DFT results

| Compound | Space group | Case | Theory | Remark | a_iso(¹⁷O) [MHz] | ¹⁷O anisotropic hfi parameter (A∥ − a)/2 [MHz] | Oxygen-17 quadrupole coupling constant (QCC) [MHz] | Asymmetry parameter η | Spin density integrated over the atom's Voronoi cell [electrons] | s contribution to the site's PAW-sphere spin magnetisation [electrons] |
|---|---|---|---|---|---|---|---|---|---|---|
| alpha-quartz SiO2 | - | Y replacing Si, charge +1, spin 1, about C1 symmetry, nucleus: O with 2 Si at 1.61 Å, 2.6 Å from the atom with the most spin | HSE | a lower, rearranged state exists | -6.98 | -1.97 | -5.38 | 0.25 | 0.021 | 0.002 |
| monoclinic HfO2 | P21/c | pair made of an O monovacancy and Ti replacing Hf, charge 0, spin 1, on the O site with 3 Hf at a mean 2.08 Å, about C1 symmetry, nucleus: O with 4 Hf at 2.12 to 2.32 Å, 4.33 Å from the atom with the most spin | HSE | - | -5.50 | -1.89 | -0.87 | 0.69 | 0.060 | 0.001 |